Calculated properties

r2SCAN meta-GGA predicts that Ca2Y3NpN6 [C2/m] has an average Bader volume per Ca atom of 11.9 Å³, an average Bader volume per Y atom of 13.2 Å³, an average Bader volume per Np atom of 16.4 Å³ and an average Bader volume per N atom of 16.1 Å³.
r2SCAN meta-GGA gives SrGa2P2 [P2/m] an average Bader volume per Sr atom of 19.1 Å³, an average Bader volume per Ga atom of 17.4 Å³ and an average Bader volume per P atom of 29.0 Å³.
r2SCAN meta-GGA gives CuMnCrS4 [Imma] an elastic tensor component C11 of 151 GPa, an elastic tensor component C12 of 55.8 GPa, an elastic tensor component C13 of 67.6 GPa, an elastic tensor component C22 of 155 GPa, an elastic tensor component C23 of 69.9 GPa and an elastic tensor component C33 of 144 GPa.
r2SCAN meta-GGA predicts that AgTiMoO6 [P1] has a m*h (4° off [01−1]) of 1.0 mₑ, a hole effective mass at 4° from the a axis of 2.6 mₑ and a m*h (11° off [011]) of 4.5 mₑ.
r2SCAN meta-GGA gives Zr3Mn2Cu [P4/mmm] a net spin moment of 0.79 μB per atom.
r2SCAN meta-GGA gives ZrPdSi3 [P2/m] a computed energy gap of 0.00 eV.
r2SCAN meta-GGA gives LuMn6Ge6 [P6/mmm] a plasma frequency of 2.06 eV, a root mean square (RMS) electron velocity on the Fermi surface of 3.26 ×10⁵ m/s, a ρ0 × λ of 39.4 ×10⁻¹⁶ Ω m², a minimum unscreened plasma frequency of 1.26 eV, a maximum plasma frequency of 2.36 eV and a ρλ product along the best axis of 30.6 ×10⁻¹⁶ Ω m².
r2SCAN meta-GGA predicts that NbMoZn4 [F-43m] has a reflectivity at 450 nm of 58 %, a reflectivity at 550 nm of 55 %, a reflectivity at 633 nm of 54 % and a reflectivity at 650 nm of 53 %.
r2SCAN meta-GGA predicts that Nb4V2Mo3 [P-3m1] has a magnetic moment on the vanadium atom of 0.93 Bohr magnetons.
r2SCAN+rVV10 gives C6H3ClN2O4 [P2_12_12_1] an electron effective mass for density of states calculations of 7.5 mₑ, an electron effective density of states (Nc) at room temperature of 5.1e+20 cm^-3, an energy distance from the lowest conduction band to the next of 0.00 eV, an effective mass (holes) of 2.5 mₑ, a hole density-of-states effective mass of 2.6 mₑ and an effective valence band density of states (300 K) of 1.1e+20 cm^-3.
HSE06 hybrid DFT gives Ac2O2(CN2) [P-3m1] a computed energy gap of 4.59 eV.
r2SCAN + SOC predicts that C17H16N4O2 [P-1] has a r2SCAN Eg w/ SOC of 4.14 eV.
r2SCAN+rVV10 predicts that Tl2LaAcSe4 [P2/m] has a dNN(La–Se) of 3.03 Å, a dNN(Ac–Se) of 3.09 Å and a dNN(Tl–Se) of 3.32 Å.
r2SCAN meta-GGA predicts that NiPd [R-3m] has a L* of 87, a CIELAB a* of 0.00, a CIELAB b* of 4 and a chroma in the CIE L*a*b* colour space of 4.
r2SCAN meta-GGA predicts that Ca2Ir3InGa4 [P-4m2] has an interband imaginary permittivity ε″ at 3 eV of 10 and an interband imaginary permittivity ε″ at 5 eV of 5.3.
r2SCAN meta-GGA predicts that NaBa4Ga2B8O18Br3 [P4_2nm] has a r2SCAN Eg w/o SOC of 4.13 eV.
r2SCAN+rVV10 gives Sc3SI4Br3 [P3m1] a computed smallest direct gap of 1.95 eV and a bandgap calculated with spin–orbit coupling (SOC) of 1.71 eV.
r2SCAN meta-GGA predicts that Co5Rh [C2/m] has a modulus of elasticity in shear of 91.0 GPa, an E of 239 GPa, a ν of 0.31, a crystal density of 9.47 g cm⁻³, a bulk modulus under hydrostatic loading of 210 GPa and a universal elastic anisotropy index of 2.4.
r2SCAN+rVV10 predicts that Ag2BiCl6 [P4_2/mnm] has a bandgap calculated with spin–orbit coupling (SOC) of 0.00 eV.
r2SCAN + SOC predicts that SrAgAsO4 [Imma] has an energy separation of the spin-split valence bands of 0.00 meV, a valence-band spin-splitting strength αv of 0.00 eV Å, an energy separation of the spin-split conduction bands of 0.00 meV and a spin-splitting coefficient αCB of 0.00 eV Å.
HSE06 hybrid DFT gives Fr5PuO6 [C2/m] a computed smallest direct gap of 3.38 eV.
r2SCAN meta-GGA gives MgAg4 [C2/m] a reflectivity at 450 nm of 71 %, a reflectivity at 550 nm of 88 %, a reflectivity at 633 nm of 94 % and a reflectivity at 650 nm of 94 %.
r2SCAN meta-GGA gives Zn6InGa8 [R-3] a Fermi-level density of states of 0.30 per eV per atom.
r2SCAN meta-GGA predicts that lithium lanthanum orthosilicate [P2_1/c] has a mean atomic volume of 13.4 Å³ per atom.